Computed values

When tetragonal TiGeO4 (I-4m2, No. 119) is calculated with DD-r2SCANH, the theoretical bandgap energy is 4.52 eV.
We ran DFT (r2SCAN) on MnP-type VS (+1.5% shear strain between [001] and [100]) and found that its theoretical bandgap energy is 0.00 eV.
When orthorhombic Ca2Mg2AsTe2Cl (Imm2, No. 44) is calculated with hybrid DFT (HSE06), the theoretical bandgap energy is 2.06 eV.
When NbTa4 (I4/mmm) (on the lattice of NbW4) is calculated with MS-B86bl, the theoretical bandgap energy is 0.00 eV.
We ran hybrid DFT (HSE06) on tetragonal HfTiSi (P4/nmm, No. 129) (+1.6% uniaxial strain along [110]) and found that its theoretical bandgap energy is 0.00 eV.
When monoclinic AlGa2P2Sb (Cm, No. 8) is calculated with QSGW, the theoretical bandgap energy is 1.74 eV.
When tetragonal GaAlN2 (P-4m2, No. 115) (at 2.5 GPa) is calculated with mBJ, the theoretical bandgap energy is 3.91 eV.
We ran BEEF-vdW on monoclinic Ca2N2H (C2/c, No. 15) and found that its theoretical bandgap energy is 0.00 eV.